Simulation summary

When tetragonal CsNb2O7Sc (P4/mmm, no. 123) is calculated with r2SCAN, the effective mass of electrons is 0.51 m_e.
We ran PBE on rhombohedral LiSe2V (R-3m, no. 166) (at 2 GPa) and found that its net spin moment is 0.50 μB per atom.
When hexagonal HfMoN2 (P-6, no. 174) is calculated with PBE, the lattice parameter a is 5.273 Å, the c is 5.859 Å, the density is 10.68 g/cm³, the nearest-neighbor distance averaged over all atoms is 2.070 Å, the smallest first-neighbour distance of molybdenum is 2.002 Å and the largest Mo–ligand distance in the first coordination shell is 2.184 Å.
When hexagonal SSe2Y2 (P-6m2, no. 187) (+2% biaxial strain in the (0001) plane) is calculated with PBEsol, the volume per atom is 30.0 Å³/atom.